Calculated properties

With HSE06 on r2SCAN geometries, we obtain for a Zn atom (bonded to 4 O; 2.94 Å from the defect) at interstitial H (charge -1; as H on metal; nearest metals In at 1.8 Å, In at 2.7 Å, Zn at 2.9 Å, In at 2.9 Å and Zn at 3.5 Å) in amorphous In-Zn oxide (In:Zn = 1:1) (remark: such values missed their lab check; a learned potential made the glass; the structure isn't a minimum in HSE06; usually not the lowest form at this charge) a ⁶⁷Zn quadrupole coupling C_Q (eQV_zz/h) of 24.4 MHz.
With r2SCAN with semicore states, we obtain for a Zn atom (bonded to 5 O at 1.89 to 2.44 Å) in amorphous gallium-zinc oxide (5:1 Ga:Zn) (no defects, quench #3) (remark: such values missed their lab check; a learned potential made the glass) a ⁶⁷Zn quadrupole coupling C_Q (eQV_zz/h) of -29.6 MHz.